Simulation summary

| Compound | Method | Interface energy [J/m²] |
|---|---|---|
| W/GaN(000-1) Schottky contact | r²SCAN | 1.97 |
| ScPd3 on InAlAs2(001) | r²SCAN | 0.55 |
| PdH/ZnO(0001) Schottky contact | r²SCAN | 0.62 |
| Pt3Sn on ZnTe(001) | r²SCAN | 0.93 |
| Ni2Si on F-terminated diamond(001) | r²SCAN | -2.23 |
| Dy/AlAs(110) Schottky contact | r²SCAN | -3.20 |
| V2Ga5/Ge(001) Schottky contact | r²SCAN | 0.98 |
| VB on AlAs(001) | r²SCAN | 2.68 |
| ScNi/AlN(0001) Schottky contact | r²SCAN | 1.49 |
| ZrW2/AlSb(001) Schottky contact | r²SCAN | 0.70 |
| Ta5As4 on Si(001) | r²SCAN | 1.30 |
| WRh3 on ZnO(000-1) | r²SCAN | 2.12 |
| WGe2/BP(001) Schottky contact | r²SCAN | 0.72 |
| PtGe2/Ga2AsP(001) Schottky contact | r²SCAN | 0.88 |
| PdCu3 on InAs(110) | r²SCAN | 0.58 |
| Ru2P/AlAs(001) Schottky contact | r²SCAN | 1.01 |